Computed values

K2CuMnF6 in P4/mbm | r2SCAN+U | density: 3.69 g/cm³ | energy above competing phases: -6 meV/atom